When a lead selenide(110) slab (Fm3̄m) (Pb atom 0.04 Å beneath the outermost atom of a relaxed 1×1 slab, Pb–Se-terminated on both sides, thickness 17.5 Å, interlayer spacing 2.18 Å at the cleavage plane) is calculated with DFT (r2SCAN), the outward displacement from the bulk site is -0.14 Å, the lateral displacement from the bulk site is 0.27 Å, the Bader charge is 0.88 e and the shortest Pb-Se distance is 2.819 Å.

When nitrogen on the oxygen site paired with magnesium on the gallium site in monoclinic gallium oxide (charge +3, spin 1/2, on the O site with 3 Ga at a mean 1.91 Å and the Ga site with 6 O at a mean 2.00 Å, about C1 symmetry, nucleus: Ga with 3 O at 1.78 to 1.81 Å and 1 N at 2.17 Å, 2.17 Å from the atom with the most spin) is calculated with DD-PBE0 on HSE06 geometries (remark: the isotropic part lacks core polarization), the isotropic ⁶⁹Ga hyperfine coupling a is -29.7 MHz and the axial ⁶⁹Ga hyperfine coupling b (A∥ = a + 2b) is 3.48 MHz.

We ran PBEsol ΔSCF on HSE06 geometries on an O atom (bonded to 2 Si at 1.57 to 1.78 Å with an angle of 152°; 2.3 Å from the defect's centre; 5.6 Å into the amorphous SiO2 from the interface) at interstitial H (charge -1; 4.5 Å into the amorphous SiO2 from the interface) in a stack of amorphous SiO₂ capped with amorphous Al₂O₃ (remark: atoms' shifts narrowly missed their lab check; one small model of the interface; includes this model's interface dipole) and found that its core-level O 1s binding-energy shift (relative to the mean line inside the amorphous Al2O3 without the defect) is -2.11 eV, its initial-state part of the O 1s shift (relative to the mean line inside the amorphous Al2O3 without the defect) is -2.40 eV and its final-state (screening) part of the O 1s shift (relative to the mean line inside the amorphous Al2O3 without the defect) is 0.29 eV.

When the reaction Cu(dmap)2* → Cu(CH3N(CH3)CH2C(CH3)O)(dmap)* + H* on Al-terminated θ-CuAl2(001) precovered with 21.9 Cu per nm² (1.83 nm² cell, dmap: 1-dimethylamino-2-propoxide) is calculated with harmonic transition-state theory on r²SCAN+rVV10//rev-vdW-DF2 (remark: the same calculation in rev-vdW-DF2 missed its lab check on clean surfaces' barriers; the surface itself rearranges; a bond is so stretched that an adsorbate may be little more than its pieces; the layer has a lower arrangement that the search missed; the barrier may be far too high, as the path may not begin at the reactant's lowest pose; the layer rearranges into a lower form than its reference; the layer is metastable; may be too fast, as any rise to the separated fragments isn't counted), the log10 of the forward rate constant in s⁻¹ (200 °C) is 1.2, the log10 of the forward rate constant in s⁻¹ (300 °C) is 3.4 and the log10 of the forward rate constant in s⁻¹ (400 °C) is 5.0.

When an added F atom (bonded to 1 Al at 1.71 Å; 0.8 Å into the amorphous Al2O3 from the interface) at an As dangling bond (backed by one As, one Ga and one In) with added F (charge -1; spin moment 1 μB; 0.2 Å into the In0.5Ga0.5As from the interface) in a stack of Al₂O₃ on In₀.₅Ga₀.₅As(001) with As termination is calculated with hybrid DFT (HSE06) (remark: one small model of the interface; the alloy is an ordered stand-in; the passivant doesn't stay bonded at the defect; the defect has rebonded away from its first site), the intrinsic-atomic-orbital (IAO) charge of F (ground state) is -0.60 e.

When ruthenium on the aluminum site in wurtzite aluminum nitride (charge 0, spin 1/2, about C1 symmetry, nucleus: N with 3 Al at 1.84 to 1.88 Å and 1 Ru at 2.02 Å, 2.02 Å from the atom with the most spin, the lower in isotropic coupling's size of 2 such) is calculated with hybrid DFT (HSE06), the isotropic ¹⁴N hyperfine coupling a is 6.00 MHz, the axial ¹⁴N hyperfine coupling b (A∥ = a + 2b) is 4.20 MHz, the quadrupole coupling eQVzz/h of ¹⁴N is 1.66 MHz, the field-gradient asymmetry η is 0.26, the net spin on the atom (in its Voronoi cell) is 0.065 electrons and the net s spin on the atom (in its PAW sphere) is 0.002 electrons.

We ran r²SCAN+rVV10 on one Br atom on free-standing graphene with a divacancy whose 4 rim atoms are replaced by N and O in turn (where it lands) (remark: within the noise) and found that its harmonic wavenumber of the guest with the sheet held still (2nd highest mode) is 63 cm-1 and its harmonic wavenumber of the guest with the sheet held still (3rd highest mode) is 62 cm-1.

We ran r²SCAN+rVV10 on the band of the antisymmetric deformation of CH3 bonded to C (8 modes per cell) at the reacting site after the step O-SiMe3* + [AlMe2(OiPr)]2 → O-Al2Me3(OiPr)2* + SiMe4 (earlier: SiMe3(NMe2) binds at O-H and loses NMe2 as HNMe2) on α-cristobalite SiO₂(101) surface with 4.9 single silanol groups per nm² (1.6 nm² supercell) (remark: such values missed their lab check in r2SCAN+rVV10; the product may have lower forms) and found that its harmonic wavenumber (intensity-weighted mean) is 1488 cm-1 and its harmonic wavenumber with D in place of H is 1071 cm-1.

We ran r²SCAN ΔSCF on an O atom (neighbours Zn at 1.86 Å (which has 3 O), Zn at 1.97 Å (4 O), Zn at 2.05 Å (3 O), Zn at 2.07 Å (4 O); 2.51 Å from the defect) at an O vacancy holding two H (charge 0; as two H on metals; the missing O was bonded to 2 In and 2 Zn; nearest metals In at 2.2 Å, In at 2.2 Å, Zn at 2.4 Å, Zn at 3.1 Å and Zn at 3.1 Å) in amorphous InGaZnO_x (In/Ga/Zn molar ratio 2/1/3) (remark: not checked against measurements; a learned potential made the glass) and found that its core-level O 1s binding-energy shift (relative to its element's mean in the defect-free film) is -0.22 eV.

When an antiparallel ZnBr₂/ZrS₂ heterobilayer (CdI₂-type ZnBr₂ on top) in AbC AcB stacking (stacking notation starts at the bottom, capitals mark anions, common in-plane lattice imposed on the layers) is calculated with DFT-LDA (remark: not checked against measurements), the interlayer spacing between the facing atomic planes is 2.958 Å, the electrostatic potential step (vacuum above minus below) is 165.7 mV, the interlayer shear mode of rigid layers is 17.6 cm-1 and the interlayer breathing mode of rigid layers is 36.4 cm-1.

We ran LAK ΔSCF on r²SCAN geometries on a Zn atom (neighbours O at 1.91, 1.98, 2.02 and 2.10 Å; nearest metal In at 2.91 Å; 2.51 Å from the defect) at an O vacancy (charge +2; the missing O was bonded to 1 In and 3 Zn; nearest metals Zn at 2.5 Å, In at 2.8 Å, Zn at 2.9 Å, Zn at 3.0 Å and Zn at 3.1 Å) in amorphous In-Zn oxide (In:Zn = 1:2) (remark: not checked against measurements; a learned potential made the glass; without the cell's charged background, about 0.2 eV higher per unit of positive charge) and found that its core-level Zn 2p binding-energy shift (relative to its element's mean in the defect-free film) is 0.65 eV.

When gaseous MgCp(iPr) (name: (cyclopentadienyl)(isopropyl)magnesium) is calculated with binary-encounter-Bethe (BEB) theory on Hartree-Fock orbitals with an ωB97M-V threshold (remark: not checked against measurements), the total electron-impact ionization cross section at 10 eV is 0.881 Å², the total electron-impact ionization cross section at 12 eV is 2.12 Å², the total electron-impact ionization cross section at 15 eV is 4.30 Å², the total electron-impact ionization cross section at 20 eV is 9.07 Å², the total electron-impact ionization cross section at 30 eV is 15.9 Å² and the total electron-impact ionization cross section at 50 eV is 21.2 Å².

When substitutional gallium paired with substitutional gold in diamond cubic silicon (Fd3̄m) (charge 0, spin 1, about C3v symmetry, nucleus: Si with 4 Si at 2.35 to 2.36 Å, 7.72 Å from the atom with the most spin, mean of 6 alike) is calculated with r²SCAN on HSE06 geometries (remark: the ground state is unsure; the isotropic part lacks core polarization), the isotropic ²⁹Si hyperfine coupling a is -3.94 MHz and the axial ²⁹Si hyperfine coupling b (A∥ = a + 2b) is -1.01 MHz.

We ran transition-state theory on r²SCAN+rVV10 on the reaction CH3* + H* → CH4(g) (recombinative desorption) at two top atoms that face each other across a trough (Al-CH3 and As-H) on otherwise pristine AlAs(110) surface (1.36 nm² surface cell) (remark: this method missed its lab check on barriers) and found that its log10 of the rate constant of crossing the barrier in s⁻¹ (400 °C) is 4.5, its log10 of the rate constant of crossing the barrier in s⁻¹ (550 °C) is 5.9 and its log10 of the rate constant of crossing the barrier in s⁻¹ (700 °C) is 6.8.

When a 4-layer stack of MoSi2N4 in AbBcBbA CaAbAaC AbBcBbA BcCaCcB stacking (sites lettered from the bottom, anions in capitals) is calculated with rev-vdW-DF2 (remark: not checked against measurements), the calculated band gap is 1.44 eV.

We ran B3LYP-D4/C-PCM on the second transition state in the aqueous cleavage of the Si-Cl bond of Si(SiH3)3-Cl (a cluster model of silicon after a halogen's etch) by OH⁻ (4 further explicit waters, etchant at 1 mol/L, associative path; at this point: Si-Cl breaks and 2 H transfers) and found that its Si-Cl distance (bond to the leaving group) is 2.746 Å and its magnitude of the imaginary frequency is 246 cm-1.

We ran r²SCAN on r²SCAN+rVV10 geometries on 2H-MoS2 (P63/mmc) with P on 1.56% of the S sites (5.8×10²⁰ cm⁻³) (bulk layered crystal, periodic array of neutral dopants, at the undoped r2SCAN+rVV10 lattice, no spin-orbit coupling) (remark: the same calculation in HSE06 missed its lab check) and found that its optical effective mass along c (undoped host with as many holes in rigid bands) is 1.10 m_e and its optical effective mass perpendicular to c (undoped host with as many holes in rigid bands) is 0.759 m_e.

When a shorted capacitor of wurtzite Al0.67Sc0.33N (0001) on Mo(110) and under Al(111) (8 cation planes thick, ordered alloy with zigzag chains of the rarer cation, bcc Mo and fcc Al strained to fit the film, abrupt single-domain model, polarized toward the top interface) is calculated with r²SCAN+rVV10 (remark: not checked against measurements), the out-of-plane polarization in the film's middle as a share of the bulk's is 101 %.

We ran r²SCAN+rVV10 on a shorted capacitor of polar (Pca21) HfO2 (001) between Cr(110) electrodes (8 cation planes thick, bcc Cr strained to fit the film, abrupt single-domain model, polarization counted from cubic fluorite) (remark: not checked against measurements; the electrode is strained by up to 5.4%; sensitive to spin) and found that its out-of-plane electric field in the film (negative if it opposes the polarization) is 0.8 MV/cm.

When the MnP-type NiSi (011) twin boundary with Mn in place of Ni (with 3.01 solute atoms per square nanometre) is calculated with PBEsol + Landauer transport (remark: the same calculation in r2SCAN missed its lab check on pure metals' clean boundaries; the functionals differ widely on the added resistance; what a magnetic solute adds depends strongly on the functional; the functionals differ on the solute's moment; may not be converged), the specific resistance added to the clean boundary's is 0.53 fΩ m², the specific resistance is 2.31 fΩ m², the mean electron reflection probability is 56.8 % and the Landauer conductance per area is 0.2463 ×10¹⁵ S/m².

When Au on Al's site in α-Al2O3 (R-3c) (charge -1, spin 1/2, about C1 symmetry, nucleus: Au with 6 O at 2.05 to 2.42 Å, part of the defect and with the most spin) is calculated with PBEsol on HSE06 geometries, the net spin on the atom (in its Voronoi cell) is 0.505 electrons.

We ran ωB97M-V/SMD//B3LYP-D4 on the fifth transition state in the aqueous cleavage of the Si-N bond of Si(NH2)3-NHBH2 (a cluster model of SiBN) by water (helped by H3PO4) (3 further explicit waters, etchant at 1 mol/L, associative path; at this point: H transfer) and found that its Si-N Wiberg bond order (bond to the leaving group) is 0.48, its intrinsic atomic orbital charge on the central Si is 1.74 e and its intrinsic atomic orbital charge on the leaving N is -0.88 e.

When the dissociation of adsorbed CH₃CH(CH₃)OH into adsorbed CH₃CH(CH₂)OH and H on Cl-precovered Ru(0001) (5.9 Cl atoms per nm²) (1.02 nm² surface supercell) is calculated with rev-vdW-DF2 (remark: this method missed its lab check on clean surfaces' barriers), the activation barrier from the adsorbed reactant is 0.74 eV and the energy of the transition state less that on the clean surface, both relative to the gas is 0.08 eV.

When the aqueous cleavage of the Hf-O bond of Hf(OH)F2-OHf(OH)3 (a cluster model of HfO2) by acid hydrolysis with H3O⁺ (3 further explicit waters, etchant at 1 mol/L, hydrolysis) is calculated with ωB97M-V/SMD//B3LYP-D4 (remark: this method missed its lab check; the metal has fewer neighbors than in many solids, so may react far more easily than its film; the metal may hold too few waters; ωB97M-V's barriers on metals are below measured ones; forms with a further bridge, which can be much lower, were left out), the gas-phase electronic part of the Gibbs energy barrier at 25 °C is 55.9 kJ/mol, the continuum solvation part of the Gibbs energy barrier at 25 °C is 14.2 kJ/mol, the zero-point part of the Gibbs energy barrier at 25 °C is -2.0 kJ/mol, the thermal enthalpy part of the Gibbs energy barrier at 25 °C is -2.4 kJ/mol and the entropic (-TΔS) part of the Gibbs energy barrier at 25 °C is 4.0 kJ/mol.

When vanadium on the indium site in InAl₃P₄ (P4̄3m) (chemically ordered alloy, elemental reservoirs (Δμi = 0 for all species)) is calculated with rev-vdW-DF2 with HSE06 band edges (remark: not checked against measurements), the formation energy with Fermi level in mid gap is 0.73 eV and the most stable charge with Fermi level in mid gap is 0.00 e.

When the reaction Al(OH)2* + F* → Al vacancy + AlF(OH)2(g) at a top Al atom (originally bonded to 5 F) on five-coordinate site of α-AlF₃(011̄2) (surface unit cell of 1.92 nm²) is calculated with r²SCAN+rVV10 (remark: not checked against measurements), the desorption energy of the etch product is 6.32 eV.

We ran hybrid DFT (HSE06) on a hydrogen interstitial defect paired with yttrium on the hafnium site in HZO (Pc) (atomically ordered alloy, global-minimum geometry for each charge state q) (remark: not checked against measurements) and found that its change in formation energy at a hydrostatic volume change of -1.5% (charge 0) is 163 meV, its change in formation energy at a hydrostatic volume change of +1.5% (charge 0) is -158 meV, its change in formation energy at -2% biaxial strain in the (001) plane (charge 0) is 284 meV, its change in formation energy at +2% biaxial strain in the (001) plane (charge 0) is -247 meV, its change in formation energy at -1% strain under uniaxial stress along [100] (charge 0) is 42 meV and its change in formation energy at +1% strain under uniaxial stress along [100] (charge 0) is -37 meV.

When Se on Si's site near the interface of pseudomorphic Si0.75Ge0.25 on Si(001) (2.0 Å into the Si from interface 1, at a site bonded to 4 Si, Fermi level at the VBM of Si0.75Ge0.25, against trigonal Se and Si) is calculated with DFT (r2SCAN) (remark: one site in one model; not checked against measurements), the formation energy (charge +2) is 1.19 eV, the formation energy (charge +1) is 1.19 eV and the formation energy (charge 0) is 1.54 eV.

When the dissociation of adsorbed CH₃OH into adsorbed CH₂OH and H on F-precovered Rh(111) (11.9 F atoms per nm²) (1.01 nm² surface supercell) is calculated with harmonic transition-state theory on r²SCAN+rVV10//rev-vdW-DF2 (remark: the same calculation in rev-vdW-DF2 missed its lab check on clean surfaces' barriers; includes a transfer of charge that depends on the cell, and is probably overstated; the barrier may be too high, as the path starts above the reactants' lowest state; only an estimate, as no saddle converged; the slab's lower magnetic state isn't used), the log10 of the backward rate constant in s⁻¹ (300 °C, per site at unit coverages) is 4.3.

We ran HSE06 on r²SCAN geometries on an O atom (bonded to 2 In, 1 Ga and 1 Zn; 2.75 Å from the defect) at an O vacancy holding one H (charge +1; as H on metal; the missing O was bonded to 1 In, 1 Ga and 1 Zn; nearest metals Ga at 1.7 Å, In at 2.3 Å, Zn at 2.4 Å, In at 3.3 Å and Zn at 3.3 Å) in amorphous In-Ga-Zn oxide (In:Ga:Zn = 2:1:2) (remark: such values missed their lab check; a learned potential made the glass) and found that its quadrupole coupling C_Q of ¹⁷O is 4.70 MHz.

When bcc W Σ3 (111)[11̄0] symmetric tilt grain boundary containing Mo solute (solute concentration at the boundary of 1 atom/0.70 nm²) is calculated with RPBE (remark: only its sign in r2SCAN was checked against measurements), the Rice-Wang change in the work of separation per solute atom (negative if embrittling) (solute left where the cleavage finds it) is 0.01 eV.

We ran r²SCAN on HSE06 geometries on a molybdenum interstitial defect in wurtzite gallium nitride (P6₃mc) (charge +2, spin 1, about Cs symmetry, nucleus: Ga with 3 N at 1.81 to 2.07 Å, 1 Mo at 2.31 Å and 1 Ga at 2.73 Å, 2.31 Å from the atom with the most spin) and found that its quadrupole coupling eQVzz/h of ⁶⁹Ga is -83.4 MHz and its net spin on the atom (in its Voronoi cell) is -0.011 electrons.